Computed values

Q: What does DFT (r2SCAN) give for Sc6Ge2TeS3 [C2/m]?
A: The optical reflectivity R at 450 nm is 36 %, the optical reflectivity R at 550 nm is 40 %, the optical reflectivity R at 633 nm is 40 % and the optical reflectivity R at 650 nm is 40 %.

Task: estimate the DFT (r2SCAN) result for Ti2Ru5B4 [Pbam].
Answer: optical reflectivity R at 450 nm 54 %, optical reflectivity R at 550 nm 52 %, optical reflectivity R at 633 nm 51 % and optical reflectivity R at 650 nm 52 %

Q: What does DFT (r2SCAN) give for MnNi6Ir [P4/mmm]?
A: The optical reflectivity R at 450 nm is 63 %, the optical reflectivity R at 550 nm is 64 %, the optical reflectivity R at 633 nm is 66 % and the optical reflectivity R at 650 nm is 66 %.

Task: estimate the DFT (r2SCAN) result for Tl3AuO6 [P-1].
Answer: optical reflectivity R at 450 nm 28 %, optical reflectivity R at 550 nm 27 %, optical reflectivity R at 633 nm 27 % and optical reflectivity R at 650 nm 27 %

Q: What does DFT (r2SCAN) give for TaRhCu [Ama2]?
A: The optical reflectivity R at 450 nm is 53 %, the optical reflectivity R at 550 nm is 48 %, the optical reflectivity R at 633 nm is 49 % and the optical reflectivity R at 650 nm is 49 %.

Task: estimate the DFT (r2SCAN) result for Sc2TaPd9 [P4/mmm].
Answer: optical reflectivity R at 450 nm 61 %, optical reflectivity R at 550 nm 61 %, optical reflectivity R at 633 nm 61 % and optical reflectivity R at 650 nm 60 %

Q: What does DFT (r2SCAN) give for PtCuAgAu [P4mm]?
A: The optical reflectivity R at 450 nm is 58 %, the optical reflectivity R at 550 nm is 63 %, the optical reflectivity R at 633 nm is 66 % and the optical reflectivity R at 650 nm is 66 %.

Q: What does DFT (r2SCAN) give for Ti4InPN2 [P-6m2]?
A: The optical reflectivity R at 450 nm is 51 %, the optical reflectivity R at 550 nm is 53 %, the optical reflectivity R at 633 nm is 55 % and the optical reflectivity R at 650 nm is 54 %.

Task: estimate the DFT (r2SCAN) result for La8MgZn2 [C2/m].
Answer: optical reflectivity R at 450 nm 67 %, optical reflectivity R at 550 nm 69 %, optical reflectivity R at 633 nm 69 % and optical reflectivity R at 650 nm 68 %

Q: What does DFT (r2SCAN) give for Co3Rh [Pmm2]?
A: The optical reflectivity R at 450 nm is 65 %, the optical reflectivity R at 550 nm is 66 %, the optical reflectivity R at 633 nm is 67 % and the optical reflectivity R at 650 nm is 67 %.

Q: What does r2SCAN+rVV10 give for La4Cu3Sb8 [P-4m2]?
A: The optical reflectivity R at 450 nm is 44 %, the optical reflectivity R at 550 nm is 44 %, the optical reflectivity R at 633 nm is 43 % and the optical reflectivity R at 650 nm is 42 %.

Task: estimate the DFT (r2SCAN) result for CrNiIr2 [I4/mmm].
Answer: optical reflectivity R at 450 nm 67 %, optical reflectivity R at 550 nm 63 %, optical reflectivity R at 633 nm 63 % and optical reflectivity R at 650 nm 63 %

Task: estimate the DFT (r2SCAN) result for La3Mg3Pd2Au [P-62m].
Answer: optical reflectivity R at 450 nm 47 %, optical reflectivity R at 550 nm 60 %, optical reflectivity R at 633 nm 65 % and optical reflectivity R at 650 nm 66 %

Q: What does r2SCAN+rVV10 give for Ba2GaSb2 [Ibam]?
A: The optical reflectivity R at 450 nm is 38 %, the optical reflectivity R at 550 nm is 37 %, the optical reflectivity R at 633 nm is 36 % and the optical reflectivity R at 650 nm is 35 %.

Q: What does r2SCAN+rVV10 give for antiperovskite Pr3InN [Pm-3m]?
A: The optical reflectivity R at 450 nm is 51 %, the optical reflectivity R at 550 nm is 57 %, the optical reflectivity R at 633 nm is 59 % and the optical reflectivity R at 650 nm is 57 %.

Task: estimate the r2SCAN+rVV10 result for BaPdBi3 [Pmn2_1].
Answer: optical reflectivity R at 450 nm 52 %, optical reflectivity R at 550 nm 54 %, optical reflectivity R at 633 nm 56 % and optical reflectivity R at 650 nm 56 %

Task: estimate the DFT (r2SCAN) result for Y5GeAs4 [I4/m].
Answer: optical reflectivity R at 450 nm 31 %, optical reflectivity R at 550 nm 31 %, optical reflectivity R at 633 nm 32 % and optical reflectivity R at 650 nm 33 %

Q: What does DFT (r2SCAN) give for filled skutterudite GdFe4P12?
A: The optical reflectivity R at 450 nm is 45 %, the optical reflectivity R at 550 nm is 47 %, the optical reflectivity R at 633 nm is 45 % and the optical reflectivity R at 650 nm is 45 %.

Task: estimate the DFT (r2SCAN) result for BaPdIn [Pbcm].
Answer: optical reflectivity R at 450 nm 45 %, optical reflectivity R at 550 nm 60 %, optical reflectivity R at 633 nm 63 % and optical reflectivity R at 650 nm 63 %

Task: estimate the DFT (r2SCAN) result for W2NiB2 [Immm].
Answer: optical reflectivity R at 450 nm 49 %, optical reflectivity R at 550 nm 54 %, optical reflectivity R at 633 nm 52 % and optical reflectivity R at 650 nm 52 %

Q: What does DFT (r2SCAN) give for Eu2CdZn [P4/mmm]?
A: The optical reflectivity R at 450 nm is 49 %, the optical reflectivity R at 550 nm is 45 %, the optical reflectivity R at 633 nm is 50 % and the optical reflectivity R at 650 nm is 52 %.

Q: What does DFT (r2SCAN) give for Ti4Ni4Ge7 [I4/mmm]?
A: The optical reflectivity R at 450 nm is 47 %, the optical reflectivity R at 550 nm is 47 %, the optical reflectivity R at 633 nm is 49 % and the optical reflectivity R at 650 nm is 50 %.

Q: What does r2SCAN+rVV10 give for half-Heusler CaAuBi?
A: The optical reflectivity R at 450 nm is 52 %, the optical reflectivity R at 550 nm is 47 %, the optical reflectivity R at 633 nm is 48 % and the optical reflectivity R at 650 nm is 48 %.

Q: What does DFT (r2SCAN) give for MoSi2-type TaNi2?
A: The optical reflectivity R at 450 nm is 58 %, the optical reflectivity R at 550 nm is 51 %, the optical reflectivity R at 633 nm is 51 % and the optical reflectivity R at 650 nm is 50 %.